DFT results

compound	space group	case	functional	result
orthorhombic CuO₇RaTe₂	Ama2	-	DFT-r2SCAN	sizes of spin moments (with spin-orbit coupling, Cu) 0.67 μB
tetragonal La₂O₂Sn₃Y₄	I4/mmm	119Sn Mössbauer spectroscopy	DFT-r2SCAN	mean isomer shift against CaSnO3 or SnO2 1.77 mm/s
tetragonal AsLiOTh	P4/nmm	-	DFT-r2SCAN	electron effective mass 0.42 electron masses
tetragonal LaPtSi	I4₁md	-	DFT-r2SCAN	formation energy -1.25 eV per atom
hexagonal AlGaMg₄Rh₂	P6̄m2	-	DFT-r2SCAN	interband ε2 (3 eV) 6.9; interband ε2 (5 eV) 5.4
orthorhombic Au₉Mg₂Zn₃	C222	-	DFT-r2SCAN	plasma frequency 6.19 eV; rms Fermi velocity 9.54 ×10⁵ m/s; resistivity times mean free path 13.0 ×10⁻¹⁶ Ω m²; lowest plasma frequency 5.76 eV; highest plasma frequency 6.55 eV; resistivity times mean free path along best axis 11.4 ×10⁻¹⁶ Ω m²
tetragonal Br₂Mn₂O₅Ti₂	I4/mmm	-	r²SCAN+U+rVV10	nearest neighbours (Ti–O) 1.80 Å; nearest neighbours (Mn–O) 2.25 Å; nearest neighbours (Mn–Br) 2.94 Å
triclinic AsF₆I₃	P1̄	-	r²SCAN+rVV10	energy above hull 6 meV/atom; cohesive energy 2.89 eV/atom; density 4.27 g/cm³; formation energy with spin-orbit coupling -1.616 eV/atom